Calculations on TiSiC2 (P6_3mc) (at the lattice parameters of HfSiC2) with DFT (r2SCAN) yield a hole mass (harmonic mean over directions) of 1.161 m_e.

With DFT (r2SCAN), we obtain for tetragonal gamma-AlLiO2 (+1.6% equibiaxial strain in (001), other strain components zero) a hole mass (harmonic mean over directions) of 2.632 m_e.

With DFT (LDA), we obtain for TiO2-II (Pbcn) a hole mass (harmonic mean over directions) of 1.486 m_e. In experiments on TiO2 (anatase, I41/amd), the hole mass is 0.8 m_e.

With PW91, we obtain for ordered CuIn0.5Ga0.5O2 (P-3m1) (at 12 gigapascals) (remark: doubtful) a hole mass (harmonic mean over directions) of 2.945 m_e.

With DFT (r2SCAN), we obtain for ordered W0.5Mo0.5O3 (P2_1) (+2.25% uniaxial strain parallel to [100]) (remark: doubtful: the cells may differ in a second way, such as a distortion that only some of them made, so their differences needn't come from the stated change) a hole mass (harmonic mean over directions) of 1.748 m_e and an energy relative to the unstrained cell of 1.058 meV/atom.

Calculations on GaSBr (Pmmn) (at the lattice parameters of CrSBr) with rev-vdW-DF2 (remark: doubtful) yield a hole mass (harmonic mean over directions) of 0.613 m_e.

Calculations on Rb2S3 (Cmc2_1) with DFT-PBEsol yield a hole mass (harmonic mean over directions) of 2.573 m_e.

Calculations on TiSi2O6 (C2) with r²SCAN+rVV10 (remark: doubtful) yield a hole mass (harmonic mean over directions) of 3.071 m_e.

Calculations on HgSiO3 (C2/m) with PBE+D3(BJ) (remark: doubtful) yield a hole mass (harmonic mean over directions) of 2.134 m_e.

With DFT-PBEsol, we obtain for Al2TlKCl8 (Cmmm) (remark: doubtful) a hole mass (harmonic mean over directions) of 1.168 m_e.

With DFT-PBEsol, we obtain for ordered In0.5Al0.5Sb (Cm) (under biaxial strain of -1.5% in the (010) plane) a hole mass (harmonic mean over directions) of 0.138 m_e, an energy relative to the unstrained cell of 4.199 meV/atom and a mean in-plane stress, positive in tension of -1.407 GPa.

With rev-vdW-DF2, we obtain for W2Mo2Se3Te5 (P3m1) (-1% uniaxial strain along [0001]) (remark: doubtful) a hole mass (harmonic mean over directions) of 0.726 m_e.

Calculations on Na2TaNbO6 (P4/mmm) (+3.38% shear strain between [001] and [100]) with DFT-PBEsol (remark: doubtful) yield a hole mass (harmonic mean over directions) of 1.652 m_e.

Calculations on SnSr3I8 (P3m1) with DFT (r2SCAN) (remark: doubtful) yield a hole mass (harmonic mean over directions) of 3.550 m_e.

With DFT-PBE, we obtain for ordered LiBaP0.5As0.5 (Pmm2) a hole mass (harmonic mean over directions) of 0.175 m_e, a shear modulus (Hill average) of 23.63 GPa, a Young's modulus (Hill average) of 58.16 GPa, a Poisson's ratio (Hill average) of 0.231 and a longitudinal speed of sound in a polycrystal of 4.056 km/s.

Calculations on a freestanding sheet of ordered MoSe1.75S0.25 (-1% in-plane biaxial strain) with GFN1-xTB (tight binding) (remark: doubtful) yield a hole mass (harmonic mean over directions) of 1.103 m_e.

Calculations on Al6SbAs5 (P3m1) with DFT (LDA) yield a hole mass (harmonic mean over directions) of 0.278 m_e, a shear modulus (Hill average) of 38.36 GPa, a Young's modulus (Hill average) of 97.51 GPa, an elastic constant C11 of 129.2 GPa and an elastic constant C12 of 45.03 GPa.

Calculations on ordered Rb0.5K0.5AlH4 (Cmmm) with DFT-PBEsol yield a hole mass (harmonic mean over directions) of 0.800 m_e.

Calculations on ordered Ga0.75Al0.25Sb (P3m1) with DFT (r2SCAN) yield a hole mass (harmonic mean over directions) of 0.096 m_e.

With DFT-PBEsol, we obtain for ordered In0.5Ga1.5BP3 (P-4m2) a hole mass (harmonic mean over directions) of 0.241 m_e.

With DFT-PBEsol, we obtain for Li2BiGaO4 (P-3m1) (remark: doubtful) a hole mass (harmonic mean over directions) of 2.025 m_e.

With DFT (r2SCAN), we obtain for Al2Y2La2O9 (P3m1) (remark: doubtful) a hole mass (harmonic mean over directions) of 8.529 m_e.

Calculations on H2HgGeO4 (Pmc2_1) (at the lattice parameters of H2HgSiO4) with DFT-PBEsol (remark: doubtful: a control may not isolate what it is meant to, or may not be quite as described) yield a hole mass (harmonic mean over directions) of 1.631 m_e.

With DFT-PBEsol, we obtain for CeOTe (F-43m) a hole mass (harmonic mean over directions) of 1.216 m_e.

Calculations on InGaSe2 (P63mc) with PBE+D3(BJ) yield a hole mass (harmonic mean over directions) of 0.144 m_e.

With LDA+U, we obtain for TiSiO4 (P63mc) (remark: doubtful) a hole mass (harmonic mean over directions) of 1.832 m_e.

With DFT-PBEsol, we obtain for Hf2GeSiO8 (C2/m) a hole mass (harmonic mean over directions) of 1.690 m_e.

With DFT (r2SCAN), we obtain for Ba2HfPbO6 (Cmmm) (on the lattice of Sr2HfPbO6) (remark: doubtful) a hole mass (harmonic mean over directions) of 0.564 m_e.

Calculations on Al2InN3 (Cmc2_1) (under biaxial strain of +1% in the (001) plane) with GLLB-SC yield a hole mass (harmonic mean over directions) of 0.736 m_e.

With DFT-PBE, we obtain for SnTi2PbO6 (P4/mmm) (at 6 gigapascals) a hole mass (harmonic mean over directions) of 0.402 m_e.

With DFT-PBEsol, we obtain for TiGe2O6 (C2) (remark: doubtful) a hole mass (harmonic mean over directions) of 3.963 m_e and a Poisson's ratio (Hill average) of 0.202.

Calculations on HfGeO4 (I4_1/a) (under biaxial strain of -3% in the (001) plane) with DFT-PBEsol yield a hole mass (harmonic mean over directions) of 1.374 m_e and a mean in-plane stress, positive in tension of -16.16 GPa.